Calculated properties

| Formula | Case | Method | Remark | Result |
|---|---|---|---|---|
| bare Si0.5Ge0.5(100), with buckled dimers (p(2×2)) | surface Si atom (bonded to Si and 2 Ge, and to N of the adsorbate; 0.6 Å below the adsorbate-free surface's top heavy atom) beside intact adsorbed Hf(NMe2)4, coverage 0.82 per nm² | r2SCAN ΔSCF on r2SCAN+rVV10 geometries | its lab check passed, but had no case like this; one random arrangement of the alloy; a bond of the surface opens | BE(Si 2p3/2) relative to E_vac of the surface prior to adsorption (single-line experimental calibration) 104.58 eV; ΔBE(Si 2p3/2) vs. the substrate peak 0.37 eV; Si 2p3/2 core-level shift excluding final-state screening, relative to the same line of the substrate 0.22 eV; final-state term of ΔEB(Si 2p3/2) relative to the substrate peak 0.15 eV |
| silylated SiO2 (α-cristobalite, (101) face) with 2.4 –OSi(CH₃)₃ and 2.4 residual OH per nm² | intact adsorbed SiF2, θ = 0.61 nm⁻² | r2SCAN on r2SCAN+rVV10 geometries | one of several forms of this termination; at best metastable, as a reacted form is lower | vacuum level with the adsorbate relative to that of the adsorbate-free surface 0.19 eV |
| amorphous In-Zn oxide (In:Zn = 1:5) | Zn atom (bonded to 5 O; to 4 O without the defect; 3.63 Å from the defect) at an O vacancy (charge +2; the missing O was bonded to 4 Zn; nearest metals Zn at 2.1 Å, Zn at 2.4 Å, Zn at 2.5 Å, Zn at 3.1 Å and Zn at 3.2 Å) | LAK on r2SCAN geometries | such values missed their lab check; a learned potential made the glass; includes a lasting rearrangement of the glass | ⁶⁷Zn quadrupolar coupling constant C_Q 19.2 MHz |
| V_N with F added near the fully strained Al0.25Ga0.75N/GaN(0001) interface | 1.6 Å into the Al0.25Ga0.75N from interface 2, the N face, (000-1), of GaN against Al0.25Ga0.75N | r²SCAN | one site in one model; shallow levels aren't counted | stable charge state at the VBM of GaN 2 e; stable charge state for the Fermi level at the GaN conduction band minimum 0.00 e |